First-principles data

formula & symmetry & functional & remark & Wulff-averaged surface energy [J/m^2] & percentage of total facet area from the dominant form in the equilibrium morphology [%] & Wulff shape flatness & particle elongation (Gibbs–Wulff construction) & sphericity of the Wulff shape & formation energy of a 5 nm nanoparticle [eV atom⁻¹] \\
\hline
Zr2BS & R-3m, No. 166 & r2SCAN+rVV10 & - & 1.569 & 88 & 1.09 & 1 & 0.84 & -1.152 \\
LiCu2F5 & C2/c & r2SCAN & - & 0.41 & 39 & 1.06 & 1.08 & 0.93 & -2.080 \\
RuCuO4 & Cmmm, No. 65 & r2SCAN & with most of the surface rearranged & 0.685 & 67 & 1.24 & 1.09 & 0.89 & -0.800 \\
ordered CuGa0.5Al0.5O2 & P2/m, No. 10 & r2SCAN+rVV10 & - & 1.28 & 56 & 1.013 & 1.71 & 0.82 & -1.811 \\